Formula	Symmetry	System	Theory	Remark	Result	observed
dinickel germanide (100) [Pnma]/alumina (11-23) [R-3c] stack	-	-	r2SCAN+rVV10 with HSE06 band edges	this method failed a lab check: a barrier's change between two metals on one substrate	Ec − EF at the interface 4.63 eV; EF − Ev at the interface 3.57 eV	-
hafnium diboride (0001) [P6/mmm]/potassium selenide (111) [Fm-3m] stack	-	-	r2SCAN+rVV10	-	minimum atom–atom distance between film and substrate 3.17 Å; interface dipole 2.85 eV	-
Zn(0001) on TiO2(101) (rutile structure)	-	-	r2SCAN+rVV10	this method failed a lab check: a work of adhesion's change between two substrates	ideal work of separation 0.670 J m-2; W_adh (upper limit 2 × metal surface energy) 0.669 J m-2; Young contact angle θY 80.8 °	-
Fm-3m CaS(100) on Fm-3m MgO(100)	-	-	r2SCAN+rVV10	-	ideal work of separation 0.417 J m-2; minimum atom–atom distance between film and substrate 2.63 Å; interface dipole 0.288 eV	-
monoclinic B4C	C2	-	r2SCAN+rVV10	-	density ρ 2.55 g/cm³; energy relative to competing phases 13 meV/atom; cohesion energy 6.68 eV per atom	B12C3 (boron carbide type, R-3m): density = 2.52 g/cm³; B4C (R-3m): cohesive energy = 3020 kJ/mol
terbium arsenate (100) [I41/amd]/RbTbS2 (0001) [R-3m] stack	-	-	r2SCAN+rVV10	-	ideal work of separation 0.197 J m-2; minimum atom–atom distance between film and substrate 2.98 Å; interface dipole 1.36 eV	-
GaAs1−xSbx (x = 0.4375)/In0.1875Al0.5625Ga0.25As heterostructure, (001) orientation, at the in-plane lattice constant of GaAs	-	-	HSE06 + SOC	-	conduction-band offset (In0.1875Al0.5625Ga0.25As minus GaAs0.5625Sb0.4375) 0.129 eV; valence-band offset (GaAs0.5625Sb0.4375 minus In0.1875Al0.5625Ga0.25As) 0.848 eV; theoretical Eg(GaAs0.5625Sb0.4375) 0.866 eV; theoretical Eg(In0.1875Al0.5625Ga0.25As) 1.84 eV	-
ScAlN2 (010) [Pmc21] [wurtzite (10-10)] covered by cadmium sulfide (11-20) [P63mc], lattice match 2	-	-	r2SCAN+rVV10 with HSE06 band edges	-	valence-band offset (CdS minus ScAlN2) -0.335 eV; conduction-band offset (CdS minus ScAlN2) -2.35 eV	-
chromium monoboride (111) [Cmcm]/aluminum nitride (10-10) [P63mc] stack	-	-	r2SCAN+rVV10	-	minimum atom–atom distance between film and substrate 1.64 Å; interface dipole 1.41 eV	-
orthorhombic SnInPt4	Pmc21	(001) facet	r²SCAN	-	surface formation energy 1.2 J m-2	-
titanium disilicide (010) [Cmcm]/AlGaN2 (010) [Pmc21] [wurtzite (10-10)] stack	-	-	r2SCAN+rVV10 with HSE06 band edges	this method failed a lab check: a barrier's change between two metals on one substrate	Ec − EF at the interface 1.30 eV; EF − Ev at the interface 3.09 eV	-
beryllium telluride (110) [F-43m] covered by zinc fluoride (100) [P42/mnm]	-	-	r2SCAN+rVV10 with HSE06 band edges	-	valence-band offset (ZnF2 minus BeTe) -4.88 eV; conduction-band offset (ZnF2 minus BeTe) -1.11 eV	-
SiGe (110) [F-43m] covered by lead titanate (100) [P4mm]	-	-	r2SCAN+rVV10 with HSE06 band edges	-	valence-band offset (PbTiO3 minus SiGe) -2.21 eV; conduction-band offset (PbTiO3 minus SiGe) -0.358 eV	-
MgAl2C2 (0001) [P-3m1] covered by tungsten diselenide (0001) [P63/mmc]	-	-	r2SCAN+rVV10 with HSE06 band edges	-	valence-band offset (WSe2 minus MgAl2C2) -0.820 eV; conduction-band offset (WSe2 minus MgAl2C2) -1.93 eV	-
iridium (001) deposited on zinc oxide (10−10)	-	-	r2SCAN+rVV10	-	interfacial spacing d 2.05 Å	-
rhombohedral Nb2MgN2	R-3m	no spin	vdW-DF-cx	-	density ρ 6.51 g/cm³; total DOS at the Fermi energy 0.227 per eV per atom	-